Calculated properties

## the gas-phase dissociative electron attachment e⁻ + La(OMe)2 → La(OMe)⁻ + OCH3
r2SCAN-D4//ωB97X-D3(BJ) results
remark: not checked against measurements
thermochemical threshold energy at 0 K: 4.00 eV

## gas-phase dissociative electron attachment e⁻ + InMe2Ph → InMe2 + Ph⁻
ωB97M-V//ωB97X-D3(BJ) results
remark: not checked against measurements
thermochemical threshold energy at 0 K: 2.10 eV

## gas-phase dissociative ionization e⁻ + NHSiMe3 → SiMe3 + NH⁺ + 2 e⁻, parent molecule: trimethylsilylaminyl radical
ωB97M-V//ωB97X-D3(BJ) results
remark: not checked against measurements; a ground state's spin is unsure
thermochemical threshold energy at 0 K: 17.45 eV

## dissociative electron attachment to gas-phase Zn(OH)₂ producing Zn(OH)⁻ and OH
PBE0-D3(BJ)//ωB97X-D3(BJ) results
remark: not checked against measurements
thermochemical threshold energy at 0 K: 2.57 eV

## dissociative attachment process e + SiCl₄ → Cl⁻ + SiCl₃ in the gas phase
CCSD(T)//ωB97X-D3(BJ) results
remark: not checked against measurements
thermochemical threshold energy at 0 K: 1.16 eV

## H⁺ fragment ion production via e⁻ + SbH₂(NCO) → SbH(NCO) + H⁺ + 2e⁻ in the gas phase
PBE0-D3(BJ)//ωB97X-D3(BJ) results
remark: not checked against measurements
thermochemical threshold energy at 0 K: 16.24 eV

## ion-pair dissociation of gaseous CoBr into Co⁺ and Br⁻ by electron impact
CCSD(T)//ωB97X-D3(BJ) results
remark: not checked against measurements
thermochemical threshold energy at 0 K: 7.64 eV

## gas-phase dissociative ionization e⁻ + PH(tBu) → PH + tBu⁺ + 2 e⁻
ωB97M-V//ωB97X-D3(BJ) results
remark: not checked against measurements
thermochemical threshold energy at 0 K: 9.22 eV

## electron-impact ion-pair formation from gas-phase Hf(SiH₃)₄ yielding rearranged Hf(SiH₃)₃⁺ and the SiH₃⁻ anion
PBE0-D3(BJ)//ωB97X-D3(BJ) results
remark: not checked against measurements
thermochemical threshold energy at 0 K: 7.83 eV

## ion-pair production in the gas phase (e + BHI → BI⁺ + H⁻ + e)
ωB97M-V//ωB97X-D3(BJ) results
remark: not checked against measurements
thermochemical threshold energy at 0 K: 11.37 eV

## Cl-loss channel forming Co(OH)⁻ in DEA to gaseous CoCl(OH)
ωB97M-V//ωB97X-D3(BJ) results
remark: not checked against measurements
thermochemical threshold energy at 0 K: 3.36 eV

## the gas-phase dissociative electron attachment e⁻ + ZrCl3(StBu) → ZrCl3⁻ + StBu
B2GP-PLYP-D3(BJ)//ωB97X-D3(BJ) results
remark: not checked against measurements; a ground state's spin is unsure; spin-contaminated
thermochemical threshold energy at 0 K: 2.49 eV

## gas-phase ion-pair formation e⁻ + TiCl(OMe)3 → TiCl(OMe)2⁺ + OCH3⁻ + e⁻
r2SCAN-D4//ωB97X-D3(BJ) results
remark: not checked against measurements
thermochemical threshold energy at 0 K: 9.80 eV

## dissociative attachment process e + CHClI → Cl⁻ + CHI in the gas phase
B2GP-PLYP-D3(BJ)//ωB97X-D3(BJ) results
remark: not checked against measurements; a ground state's spin is unsure
thermochemical threshold energy at 0 K: 0.22 eV

## the gas-phase ion-pair formation e⁻ + PtF4 → PtF3⁺ + F⁻ + e⁻
CCSD(T)//ωB97X-D3(BJ) results
remark: not checked against measurements; a ground state's spin is unsure
thermochemical threshold energy at 0 K: 11.28 eV

## the gas-phase ion-pair formation e⁻ + AlMe2(SH) → AlMe(SH)⁺ + CH3⁻ + e⁻
CCSD(T)//ωB97X-D3(BJ) results
remark: not checked against measurements
thermochemical threshold energy at 0 K: 10.17 eV